Calculated properties

Task: estimate the PBEsol on r2SCAN geometries result for Zr-site Li in amorphous Ni50Zr50 (unweighted average over sites) (remark: not checked against measurements; a learned potential made the glass; only 1 site gave a value; sites were chosen for an easy hop of the host's atom).
Answer: binding energy with an adjacent zirconium vacancy, positive when binding is favorable -0.15 eV and activation barrier for a jump into an adjacent vacant Zr site 0.11 eV

Q: What does RPBE on r2SCAN geometries give for Zr-site Sb in amorphous ZrB2 (unweighted average over sites) (remark: not checked against measurements; a learned potential made the glass; some hops differ from the host atom's; sites were chosen for an easy hop of the host's atom)?
A: The binding energy with an adjacent zirconium vacancy, positive when binding is favorable is 0.42 eV and the activation energy offset from zirconium self-diffusion by vacancy hopping (migration energy difference minus vacancy binding energy) is -0.92 eV.